When triclinic Au<sub>4</sub>S<sub>4</sub>IBr<sub>3</sub> (space group #1) is calculated with r2SCAN+D3(BJ), the volume is 25.9 Å³ per atom.
We ran PET-OMAD-S (machine-learned potential) on trigonal ordered Si<sub>0.5</sub>Ge<sub>0.25</sub>Sn<sub>0.25</sub> (space group #156) and found that its volume is 24.0 Å³ per atom.
We ran DFT (PBEsol) on hexagonal Hf<sub>2</sub>SiN (space group #194) and found that its lowest optical phonon at the zone centre (negative if imaginary) is 68.62 cm⁻¹.
We ran DFT (PBEsol) on Ag7Sn (space group Fm-3m) and found that its density of states within about 0.2 eV of the Fermi level is 0.250 states/eV per atom.